{"formula": "Zr2HfTaGe4", "sg": "Pmmm, #47", "case": "ε_biax = -0.5% in the (010) plane", "xc": "PBE", "longest Zr–X distance (X = first-shell neighbor) [angstrom]": 2.729, "(010) out-of-plane strain [%]": 0.391}
{"formula": "ordered Hf0.5Ti0.5WO4", "sg": "P2/m, #10", "case": "(001)-plane biaxial strain: +2.4%, cell clamped out of plane", "xc": "r2SCAN", "calculated energy gap [eV]": 0.00}